* threefold-coordinated Si atom with one dangling bond and three O neighbours, near the interface between SiO₂ and Si(110), 4.3 Å into the amorphous SiO2 from interface 2, total charge 0, reaction: Si• + H2O → Si-OH + H: RPBE (remark: one path at one site in one model; an end point may not be fully relaxed; the path dips below its end; not checked against measurements) formation energy of the final state from the neutral dangling bond and gas-phase H₂O 0.33 eV